Calculations on gaseous AlOBr (name: bromooxoaluminium) with binary-encounter-Bethe (BEB) theory on G0W0 levels//ωB97X-D3(BJ) (remark: not checked against measurements) yield an electron-impact ionization rate coefficient (Maxwellian electrons, kT = 2 eV) of 2.4e-16 m³/s, an electron-impact ionization rate coefficient (Maxwellian electrons, kT = 3 eV) of 2e-15 m³/s, an electron-impact ionization rate coefficient (Maxwellian electrons, kT = 5 eV) of 1.3e-14 m³/s and an electron-impact ionization rate coefficient (Maxwellian electrons, kT = 10 eV) of 6.6e-14 m³/s.
Calculations on gaseous BH3(thf) (name: trihydrido(tetrahydrofuran)boron) with binary-encounter-Bethe (BEB) theory on G0W0 levels//ωB97X-D3(BJ) (remark: not checked against measurements) yield an electron-impact ionization rate coefficient (Maxwellian electrons, kT = 2 eV) of 2.6e-16 m³/s, an electron-impact ionization rate coefficient (Maxwellian electrons, kT = 3 eV) of 2.5e-15 m³/s, an electron-impact ionization rate coefficient (Maxwellian electrons, kT = 5 eV) of 1.8e-14 m³/s and an electron-impact ionization rate coefficient (Maxwellian electrons, kT = 10 eV) of 1e-13 m³/s.
Calculations on gaseous NbF4(NHtBu) (name: (tert-butylamido)tetrafluoroniobium) with binary-encounter-Bethe (BEB) theory on G0W0 levels//ωB97X-D3(BJ) (remark: not checked against measurements) yield an electron-impact ionization rate coefficient (Maxwellian electrons, kT = 2 eV) of 1.9e-16 m³/s, an electron-impact ionization rate coefficient (Maxwellian electrons, kT = 3 eV) of 2.1e-15 m³/s, an electron-impact ionization rate coefficient (Maxwellian electrons, kT = 5 eV) of 1.8e-14 m³/s and an electron-impact ionization rate coefficient (Maxwellian electrons, kT = 10 eV) of 1.2e-13 m³/s.
Calculations on gaseous SbMe2(NEtMe) (name: (ethylmethylamido)dimethylantimony) with binary-encounter-Bethe (BEB) theory on Hartree-Fock orbitals with an ωB97M-V threshold (remark: not checked against measurements) yield an electron-impact ionization rate coefficient (Maxwellian electrons, kT = 2 eV) of 9.5e-16 m³/s, an electron-impact ionization rate coefficient (Maxwellian electrons, kT = 3 eV) of 5.9e-15 m³/s, an electron-impact ionization rate coefficient (Maxwellian electrons, kT = 5 eV) of 3.2e-14 m³/s and an electron-impact ionization rate coefficient (Maxwellian electrons, kT = 10 eV) of 1.5e-13 m³/s.
With binary-encounter-Bethe (BEB) theory on G0W0 levels//ωB97X-D3(BJ), we obtain for gaseous Te(CF3) (name: (trifluoromethyl)tellurium) (remark: not checked against measurements) an electron-impact ionization rate coefficient (Maxwellian electrons, kT = 2 eV) of 3.8e-16 m³/s, an electron-impact ionization rate coefficient (Maxwellian electrons, kT = 3 eV) of 2.5e-15 m³/s, an electron-impact ionization rate coefficient (Maxwellian electrons, kT = 5 eV) of 1.4e-14 m³/s and an electron-impact ionization rate coefficient (Maxwellian electrons, kT = 10 eV) of 6.7e-14 m³/s.
With binary-encounter-Bethe (BEB) theory on G0W0 levels//ωB97X-D3(BJ), we obtain for gaseous RhH(CO)3 (name: tricarbonylhydridorhodium) (remark: not checked against measurements) an electron-impact ionization rate coefficient (Maxwellian electrons, kT = 2 eV) of 5.4e-16 m³/s, an electron-impact ionization rate coefficient (Maxwellian electrons, kT = 3 eV) of 3.6e-15 m³/s, an electron-impact ionization rate coefficient (Maxwellian electrons, kT = 5 eV) of 2.1e-14 m³/s and an electron-impact ionization rate coefficient (Maxwellian electrons, kT = 10 eV) of 1e-13 m³/s.
With binary-encounter-Bethe (BEB) theory on Hartree-Fock orbitals with an ωB97M-V threshold, we obtain for gaseous Zr(tBu)(OMe)3 (name: (tert-butyl)trimethoxozirconium) (remark: not checked against measurements) an electron-impact ionization rate coefficient (Maxwellian electrons, kT = 2 eV) of 7.9e-16 m³/s, an electron-impact ionization rate coefficient (Maxwellian electrons, kT = 3 eV) of 5.4e-15 m³/s, an electron-impact ionization rate coefficient (Maxwellian electrons, kT = 5 eV) of 3.4e-14 m³/s and an electron-impact ionization rate coefficient (Maxwellian electrons, kT = 10 eV) of 1.8e-13 m³/s.
With binary-encounter-Bethe (BEB) theory on G0W0 levels//ωB97X-D3(BJ), we obtain for gaseous EtOH (name: ethanol) (remark: not checked against measurements) an electron-impact ionization rate coefficient (Maxwellian electrons, kT = 2 eV) of 9.3e-17 m³/s, an electron-impact ionization rate coefficient (Maxwellian electrons, kT = 3 eV) of 9.9e-16 m³/s, an electron-impact ionization rate coefficient (Maxwellian electrons, kT = 5 eV) of 7.9e-15 m³/s and an electron-impact ionization rate coefficient (Maxwellian electrons, kT = 10 eV) of 4.8e-14 m³/s.
Calculations on gaseous MoCl2 (name: molybdenum dichloride) with binary-encounter-Bethe (BEB) theory on G0W0 levels//ωB97X-D3(BJ) (remark: not checked against measurements) yield an electron-impact ionization rate coefficient (Maxwellian electrons, kT = 2 eV) of 4.6e-16 m³/s, an electron-impact ionization rate coefficient (Maxwellian electrons, kT = 3 eV) of 3.5e-15 m³/s, an electron-impact ionization rate coefficient (Maxwellian electrons, kT = 5 eV) of 2.1e-14 m³/s and an electron-impact ionization rate coefficient (Maxwellian electrons, kT = 10 eV) of 1e-13 m³/s.
Calculations on gaseous TiF4(NCMe) (name: (acetonitrile)tetrafluorotitanium) with binary-encounter-Bethe (BEB) theory on G0W0 levels//ωB97X-D3(BJ) (remark: not checked against measurements) yield an electron-impact ionization rate coefficient (Maxwellian electrons, kT = 2 eV) of 5.6e-17 m³/s, an electron-impact ionization rate coefficient (Maxwellian electrons, kT = 3 eV) of 8.7e-16 m³/s, an electron-impact ionization rate coefficient (Maxwellian electrons, kT = 5 eV) of 9.1e-15 m³/s and an electron-impact ionization rate coefficient (Maxwellian electrons, kT = 10 eV) of 6.6e-14 m³/s.
Calculations on gaseous AuMe3(PMe3) (name: trimethyl(trimethylphosphine)gold) with binary-encounter-Bethe (BEB) theory on G0W0 levels//ωB97X-D3(BJ) (remark: not checked against measurements) yield an electron-impact ionization rate coefficient (Maxwellian electrons, kT = 2 eV) of 1.2e-15 m³/s, an electron-impact ionization rate coefficient (Maxwellian electrons, kT = 3 eV) of 8.2e-15 m³/s, an electron-impact ionization rate coefficient (Maxwellian electrons, kT = 5 eV) of 4.8e-14 m³/s and an electron-impact ionization rate coefficient (Maxwellian electrons, kT = 10 eV) of 2.3e-13 m³/s.
With binary-encounter-Bethe (BEB) theory on G0W0 levels//ωB97X-D3(BJ), we obtain for gaseous Ir(CO)(N2) (name: carbonyl(dinitrogen)iridium) (remark: not checked against measurements) an electron-impact ionization rate coefficient (Maxwellian electrons, kT = 2 eV) of 8.4e-16 m³/s, an electron-impact ionization rate coefficient (Maxwellian electrons, kT = 3 eV) of 5e-15 m³/s, an electron-impact ionization rate coefficient (Maxwellian electrons, kT = 5 eV) of 2.5e-14 m³/s and an electron-impact ionization rate coefficient (Maxwellian electrons, kT = 10 eV) of 1.1e-13 m³/s.
With binary-encounter-Bethe (BEB) theory on Hartree-Fock orbitals with an ωB97M-V threshold, we obtain for gaseous NbF5(py) (name: pentafluoro(pyridine)niobium) (remark: not checked against measurements) an electron-impact ionization rate coefficient (Maxwellian electrons, kT = 2 eV) of 1.4e-16 m³/s, an electron-impact ionization rate coefficient (Maxwellian electrons, kT = 3 eV) of 1.4e-15 m³/s, an electron-impact ionization rate coefficient (Maxwellian electrons, kT = 5 eV) of 1.2e-14 m³/s and an electron-impact ionization rate coefficient (Maxwellian electrons, kT = 10 eV) of 8.4e-14 m³/s.
Calculations on gaseous Ir(C2H4)2 (name: bis(ethylene)iridium) with binary-encounter-Bethe (BEB) theory on G0W0 levels//ωB97X-D3(BJ) (remark: not checked against measurements) yield an electron-impact ionization rate coefficient (Maxwellian electrons, kT = 2 eV) of 1.4e-15 m³/s, an electron-impact ionization rate coefficient (Maxwellian electrons, kT = 3 eV) of 8e-15 m³/s, an electron-impact ionization rate coefficient (Maxwellian electrons, kT = 5 eV) of 3.9e-14 m³/s and an electron-impact ionization rate coefficient (Maxwellian electrons, kT = 10 eV) of 1.7e-13 m³/s.
Calculations on gaseous SnHCl (name: chlorohydridotin) with binary-encounter-Bethe (BEB) theory on G0W0 levels//ωB97X-D3(BJ) (remark: not checked against measurements) yield an electron-impact ionization rate coefficient (Maxwellian electrons, kT = 2 eV) of 4e-16 m³/s, an electron-impact ionization rate coefficient (Maxwellian electrons, kT = 3 eV) of 3e-15 m³/s, an electron-impact ionization rate coefficient (Maxwellian electrons, kT = 5 eV) of 1.7e-14 m³/s and an electron-impact ionization rate coefficient (Maxwellian electrons, kT = 10 eV) of 7.6e-14 m³/s.
Calculations on gaseous AlH2(NEtMe) (name: (ethylmethylamido)dihydridoaluminium) with binary-encounter-Bethe (BEB) theory on G0W0 levels//ωB97X-D3(BJ) (remark: not checked against measurements) yield an electron-impact ionization rate coefficient (Maxwellian electrons, kT = 2 eV) of 4.3e-16 m³/s, an electron-impact ionization rate coefficient (Maxwellian electrons, kT = 3 eV) of 3.4e-15 m³/s, an electron-impact ionization rate coefficient (Maxwellian electrons, kT = 5 eV) of 2.2e-14 m³/s and an electron-impact ionization rate coefficient (Maxwellian electrons, kT = 10 eV) of 1.1e-13 m³/s.